Simulation summary

Compound	Case	Method	Remark	IR intensity per cell with the field normal to the surface [km/mol]
(101)-oriented alpha-cristobalite SiO2 with 4.9 Q3 Si-OH surface sites per nm²	band of the Si-O stretch of OH bonded to Si (mixed with the bend of OH bonded to Si; motion of the slab's own bonds; the lower in wavenumber of 2 such; one mode per cell) at the reacting site after the step O-HfCl3* + H2O2 → O-HfCl2(OOH)* + HCl (earlier: HfCl4 binds at O-H and loses Cl as HCl), 1.6 nm² surface cell	rev-vdW-DF2	not checked against measurements; the product may have lower forms	89